Calculations on Rh₈Ni(001) surface [I4/mmm] (thickness t = 7.5 Å) with r2SCAN+SOC (remark: doubtful: it includes the strain energy of another functional's geometry) yield a surface energy of 2.62 J/m2.
Calculations on Ag₃Cu₂Al₃(11-20) surface [P3m1] (thickness t = 7.1 Å) with LDA (remark: doubtful: it includes the strain energy of another functional's geometry) yield a surface energy of 1.36 J/m2.
Calculations on NaLiCuF₆(11-20) surface [P312] (thickness t = 7.5 Å) with PBEsol (remark: doubtful: this method may have relaxed the cell to another structure than the given one) yield a surface energy of 0.48 J/m2.
Calculations on chromium(II) bromide(001) surface [P4₂/mnm] (thickness t = 9.4 Å) with PET-OMat-S+D3(BJ) (machine-learned potential) yield a surface energy of 0.56 J/m2.
Calculations on HfVO₄(010) surface [P2/c] (thickness t = 15.3 Å) with HSE06 yield a surface energy of 0.86 J/m2.
With rev-vdW-DF2, we obtain for Nb₄Sn₃(101) surface [I4/mmm] (thickness t = 10.6 Å) (remark: doubtful: it includes the strain energy of another functional's geometry) a surface energy of 1.80 J/m2.
With r2SCAN, we obtain for the (001) surface of Lu2Pt [Pnma] (12.7 Å film) a surface energy of 1.20 J/m2.
In the lab, CdO (Fm-3m) shows a mean surface energy of 0.5 J/m² (rough surface enthalpy from heat of dissolution of powder, heat of solution calorimetry). With SevenNet-l3i5 (machine-learned potential), we obtain for wurtzite cadmium oxide(11-20) surface [P6₃mc] (thickness t = 3.6 Å) a surface energy of 0.63 J/m2.
With r2SCAN+SOC, we obtain for Cu₃Sn₂Bi(10-10) surface [P6₃/mmc] (thickness t = 10.9 Å) (remark: doubtful: it includes the strain energy of another functional's geometry) a surface energy of 0.60 J/m2.
Calculations on hexagonal palladium monotelluride(10-10) surface (thickness t = 10.8 Å) with LDA yield a surface energy of 0.78 J/m2.
With MACE-MPA-0 (machine-learned potential), we obtain for Ag₄CuAl₃(110) surface [P2/m] (thickness t = 4.9 Å) (remark: doubtful: the cells may differ in a second way, such as a distortion that only some of them made, so their differences needn't come from the stated change) a surface energy of 0.61 J/m2.
With HSE06, we obtain for rubidium hydrosulfide(010) surface [P2₁/m] (thickness t = 20.2 Å) a surface energy of 0.18 J/m2.